[r2SCAN-D4//ωB97X-D3(BJ)] gas-phase electron-impact dissociative ionization VH3 + e⁻ → H⁺ + VH2 + 2e⁻ (remark: not checked against measurements): thermochemical threshold at 0 K = 15.91 eV
[ωB97M-V//ωB97X-D3(BJ)] fragmentation of a free BiI molecule into Bi⁺ + I⁻ by inelastic electron scattering (remark: not checked against measurements; an atom's spin-orbit lowering may be too small): thermochemical threshold at 0 K = 6.36 eV
[r2SCAN-D4//ωB97X-D3(BJ)] the gas-phase dissociative ionization e⁻ + YO → Y + O⁺ + 2 e⁻ (remark: not checked against measurements; an atom's spin-orbit lowering may be too small): thermochemical threshold at 0 K = 21.06 eV
[ωB97M-V//ωB97X-D3(BJ)] gas-phase dissociative ionization e⁻ + HfF4(SMe2) → HfF4⁺ + Me2S + 2 e⁻ (remark: not checked against measurements): thermochemical threshold at 0 K = 14.80 eV
[PBE0-D3(BJ)//ωB97X-D3(BJ)] gas-phase dissociative ionization e⁻ + InMe(vinyl) → InMe + C2H3⁺ + 2 e⁻ (remark: not checked against measurements): thermochemical threshold at 0 K = 10.14 eV
[B2GP-PLYP-D3(BJ)//ωB97X-D3(BJ)] the gas-phase ion-pair formation e⁻ + In(tBu)3 → In(tBu)2⁻ + tBu⁺ + e⁻ (remark: not checked against measurements): thermochemical threshold at 0 K = 7.39 eV
[CCSD(T)//ωB97X-D3(BJ)] gas-phase ion-pair formation e⁻ + Mo(O)MeCl → MoOCl⁺ + CH3⁻ + e⁻ (remark: not checked against measurements; some of this molecule's thresholds have a large triples correction): thermochemical threshold at 0 K = 11.05 eV
[CCSD(T)//ωB97X-D3(BJ)] gas-phase negative ion formation via e⁻ + SeO2F → SeOF⁻ + O (remark: not checked against measurements): thermochemical threshold at 0 K = 0.71 eV
[r2SCAN-D4//ωB97X-D3(BJ)] reaction WOBr(g) + e⁻ → WBr⁺(g) + O⁻(g) + e⁻ (remark: not checked against measurements): thermochemical threshold at 0 K = 14.00 eV
[B2GP-PLYP-D3(BJ)//ωB97X-D3(BJ)] gas-phase dissociative ionization e⁻ + SiF3(OMe) → SiF3 + OCH3⁺ (rearranged) + 2 e⁻ (remark: not checked against measurements): thermochemical threshold at 0 K = 12.55 eV
[PBE0-D3(BJ)//ωB97X-D3(BJ)] gas-phase dissociative electron attachment e⁻ + Al(iPr) → Al + iPr⁻ (remark: not checked against measurements): thermochemical threshold at 0 K = 2.82 eV
[B2GP-PLYP-D3(BJ)//ωB97X-D3(BJ)] e + In(SiCl3)Cl2 → SiCl3 + InCl2+ + 2e (dissociative ionization, gas phase) (remark: not checked against measurements): thermochemical threshold at 0 K = 10.68 eV
[PBE0-D3(BJ)//ωB97X-D3(BJ)] the gas-phase dissociative electron attachment e⁻ + Ti(NCO)(OMe)3 → Ti(OMe)3 + NCO⁻ (remark: not checked against measurements): thermochemical threshold at 0 K = 0.92 eV
[PBE0-D3(BJ)//ωB97X-D3(BJ)] gas-phase ion-pair formation e⁻ + PMe2Ph → PMePh⁺ + CH3⁻ + e⁻ (remark: not checked against measurements): thermochemical threshold at 0 K = 10.17 eV
[r2SCAN-D4//ωB97X-D3(BJ)] ion-pair production in the gas phase (e + Nb(SH)5 → Nb(SH)4⁺ + SH⁻ + e) (remark: not checked against measurements): thermochemical threshold at 0 K = 7.05 eV
[r2SCAN-D4//ωB97X-D3(BJ)] gas-phase dissociative ionization e⁻ + BMe2(OCH2CF3) → BMe2⁺ + OCH2CF3 + 2 e⁻ (remark: not checked against measurements): thermochemical threshold at 0 K = 11.66 eV